crystal  system  functional  remark  result
the gas-phase dissociative ionization e⁻ + HfCp(OMe)2 → Hf(OMe)2⁺ + Cp + 2 e⁻  -  r2SCAN-D4//ωB97X-D3(BJ)  not checked against measurements  thermodynamic energy threshold E_thr at 0 K 10.25 eV
monocation [Al(C7H4O3)(H2O)4]⁺ in water solution  octahedral, singlet, ligand bound by 1 carboxyl O and 1 phenolic O; ligand, in any protonation state: salicylate  ωB97M-V/SMD//B3LYP-D4 with no outer waters  -  Al IAO atomic charge 1.50 e; intrinsic atomic orbital charge on the salicylate ligand -1.35 e; average intrinsic atomic orbital (IAO) charge per coordinated water molecule 0.21 e; q_IAO(most positive H) 0.453 e
baddeleyite-type HfO2  carbon interstitial defect (C_i), spin state with total moment 0 μB for defect charge +2 and 1 μB for defect charge +1  HISS  from an extrapolated curve; such barriers missed their lab check, and real ones can be far lower  classical electron trapping barrier from configuration-coordinate potential energy curves, defect charge +2 before capture 0.28 eV
bare CoSi2(111), ending in a Si-Co-Si trilayer  C atom (bonded to 3 H and Al; one of 2 alike) of intact adsorbed AlMe2Cl, coverage 0.91 per nm²  r2SCAN ΔSCF on r2SCAN+rVV10 geometries  its lab check passed, but had no case like this; at best metastable, as a reacted form is lower  C 1s core-level binding energy relative to EF (calibrated against one experimental peak) 282.51 eV
gas-phase reaction MoOF4 + SiH(OSiH3)3 → MoH(OSi(OSiH3)3)F4  second reactant: a molecular model of a hydride; surface modeled: silica  ωB97X-D3(BJ)  -  Hirshfeld charge at the Mo center of the product 1.02 e; Hirshfeld (stockholder) charge on the silicon atom at the site of reaction in the product 0.62 e
solid C8H18Br4Si2 (SMILES CC(C)(C)[Si](Br)(Br)[Si](Br)(Br)C(C)(C)C)  1 formula unit per primitive cell of the P-1 molecular crystal  rev-vdW-DF2  this method missed its lab check on differences between like compounds; probably too high, as the crystal has no thermal expansion or disorder; a very soft mode may overstate the entropy and pressure  ΔS_sub(298 K, 1 bar) 209 J/(mol K)
α-cristobalite SiO2(101) with 4.9 single silanols per nm²  C atom (in C8H19MoN2; bonded to N and 3 C; one of 2 alike) of the adsorbed product of the step O-Mo(NtBu)2(NMe2)* → O-MoH(NtBu)2* + MeN=CH2 (earlier: Mo(NtBu)2(NMe2)2 binds at O-H and loses NMe2 as HNMe2), coverage 0.61 per nm²  r2SCAN ΔSCF on r2SCAN+rVV10 geometries  not checked against measurements; the product may have lower forms  core-level C 1s binding-energy shift (relative to C bonded to N and 3 C in gaseous Mo(NtBu)2(NMe2)2) 0.18 eV; initial-state part of the C 1s shift (relative to C bonded to N and 3 C in gaseous Mo(NtBu)2(NMe2)2) 0.62 eV; final-state (screening) part of the C 1s shift (relative to C bonded to N and 3 C in gaseous Mo(NtBu)2(NMe2)2) -0.44 eV
Ge(100)-2×1 saturated with one OH and one H per dimer (OH groups aligned on one side of the row)  band of the Hf-O stretch of O bonded to Ge and Hf (mixed with the Ge-O stretch of O bonded to Ge and Hf; one mode per cell) at the reacting site after the step O-H* + HfCl4 → O-HfCl3* + HCl, supercell cross-section 1.3 nm²  PBEsol  the product may have lower forms  average length of the stretching bonds 1.904 Å